First-principles data

Calculations on In2MnTeO8 (No. 65) with DFT (r2SCAN) yield a max. atomic spin moment ms of 2.642 μB.
Calculations on a neutral Ni-on-Ir antisite in YScIrNi (F-43m) (32-atom cell, from the pure elements) with r2SCAN+rVV10 yield an E_f of 1.33 eV.
With hybrid DFT (HSE06), we obtain for YCu4Zn2(100) surface (No. 139) (t_film = 12.7 Å) a work function of 4.01 eV.
With rVV10, we obtain for a sheet of Ti2TeSe6 (C2/m) (2 layers) a conduction band minimum below the vacuum level of 5.37 eV.